| compound | symmetry | system | functional | remark | result | experimental value |
|---|---|---|---|---|---|---|
| BaSb2O6 (barium metaantimonate) | C2/c, no. 15 | - | SevenNet-0 (machine-learned potential) | - | B0 96 GPa | - |
| Cd2Hg2SeTe3 | Cm | - | DFT-r2SCAN | - | formation energy -0.39 eV atom⁻¹ | - |
| V4Pd5Pt3 | C2, no. 5 | - | DFT-PBEsol | - | formation energy -0.43 eV atom⁻¹ | - |
| Al3P2As | Immm, no. 71 | - | DFT-PBEsol | - | volume 16.7 Å³ per atom | - |
| C7H4BrNO | P2_1, no. 4 | 4 GPa | G0W0+BSE | - | binding energy E_bind of the lowest momentum-direct exciton 0.844 eV; refractive index at λ = 589 nm from the Bethe–Salpeter equation 1.993 | - |
| CdO | Fm-3m | - | DFT-r2SCAN | - | isotropic aggregate VP 5.237 km s⁻¹; polycrystalline transverse sound velocity 2.581 km s⁻¹; Debye temperature ΘD from the average sound velocity 365.3 K | Debye temperature 255 K (NaCl type, 298 K, diffraction, X-ray Debye-Waller factors) |
| Ba5SnS6 | C2/m | +1.5% biaxial strain in the (100) plane | DFT-HSE06 | - | distance from Ba to its farthest first-shell neighbor 3.276 Å; (100) out-of-plane strain -1.439 % | - |
| FePd3Au | Cmcm | - | MACE-MPA-0 (machine-learned potential) | - | B0 160 GPa | - |
| Zr4S2Se5Te | P3m1 | -0.75% biaxial strain in the (0001) plane | HSE06+D3(BJ) | - | calculated band gap Eg 0.00 eV | - |
| WTeO6 | P3 | - | DFT (LDA) | - | effective mass of electrons 0.68 m_e | - |
| ZrTaNb6 | Amm2 | - | MACE-MPA-0 (machine-learned potential) | - | volume 18.8 Å³ per atom | - |
| BaMg2AgSi | I4mm, no. 107 | (001)-plane biaxial strain: +3% | DFT-r2SCAN | doubtful: the average over energy may be far from the value at the Fermi level itself, and can even change the other way | DOS within ~0.2 eV of EF 0.428 states/eV per atom | - |